First-principles data

LDA gives a neutral Sn self-interstitial in tin germanide (SnGe3) in R3m (32-atom simulation cell, Ge-rich chemical potentials) (remark: doubtful: it includes the strain energy of another functional's geometry) an E_f of 2.00 eV.
HSE06 gives a neutral Mg-on-Ir antisite defect in Sr-Mg-Ir compound SrMg8Ir4 in I4/mmm (52-atom supercell, referenced to the pure elements) (remark: doubtful: it includes the strain energy of another functional's geometry) an E_f of 0.59 eV.
r2SCAN+D3(BJ) predicts that Pt4S2Se3Te3 in Cm has a density of states N(E) averaged over approximately E_F ± 0.4 eV of 0.307 states/eV per atom.
rVV10 gives a two-dimensional structure of BiSbSeTe2 in R-3m (1L nanosheet) (remark: doubtful) an electron affinity of 4.63 eV.
PBEsol gives a (100)-oriented surface of Mn-Ni-Zn compound MnNi2Zn in I4/mmm (7.5 Å thick film) a specific surface energy of 2.19 J m⁻².
vdW-DF2 predicts that strontium silver zinc phosphide (Sr3Ag2Zn2P4) in P-3m1 has a density of states N(E) averaged over approximately E_F ± 0.4 eV of 0.089 states/eV per atom.
HSE06 predicts that tetragonal PbTiO3 in P4mm has a theoretical largest eigenvalue gap in the neighborhood of the Fermi level of 3.209 eV and a theoretical occupied-unoccupied gap of 3.209 eV.
HSE06 gives a Zn-for-Ga substitution in Ga2Cu2SeTe3 in C2 (substitution level 1/8) a theoretical largest eigenvalue gap in the neighborhood of the Fermi level of 1.274 eV and a theoretical occupied-unoccupied gap of 0.000 eV.
LDA predicts that a neutral Al vacancy in Na2H4AlO4Cl in P4/nmm (periodic cell with 48 atoms) has a theoretical largest eigenvalue gap in the neighborhood of the Fermi level of 2.107 eV and a theoretical occupied-unoccupied gap of 0.172 eV.
r²SCAN gives indium gallium aluminum arsenide (InGa2Al5As8) in Cm a cell length a of 26.54 angstrom, a b-axis lattice constant of 4.051 angstrom and a lattice parameter c of 7.021 angstrom.
r2SCAN+SOC predicts that a neutral La self-interstitial in La-Pt-Zn-In compound La2Pt3Zn4In in P-4m2 (periodic cell with 30 atoms) has a density of states N(E) averaged over approximately E_F ± 0.4 eV of 0.524 states/eV per atom.
PBEsol+D3 predicts that Ba3Pb5O8 in I4mm has an electron effective mass m* of 1.08 m0.
HSE06 predicts that a (110)-oriented film of potassium lithium tin telluride (K2Li2SnTe4) (film thickness ~9 Å, plane indexed on the ordered lattice, Se replacing the outermost Te atoms) has a VBM depth below vacuum of 6.00 eV.
mTASK gives a neutral Ta-on-Si antisite defect in Nb2TaSiC4 in P3m1 (periodic cell with 32 atoms) a density of states N(E) averaged over approximately E_F ± 0.4 eV of 0.334 states/eV per atom.
HSE06 predicts that a Na-for-Al substitution in w-aluminum nitride (substitution level 1/24) (remark: doubtful: it includes the strain energy of another functional's geometry) has a substitution energy of 8.20 eV.
r²SCAN gives a neutral Ni vacancy (site 2 of 2) in CsNiF3 in R3m (30-atom cell) a net magnetic moment of the simulation cell (spin only) of 4 μ_B and a maximum local spin moment of 2.120 μ_B.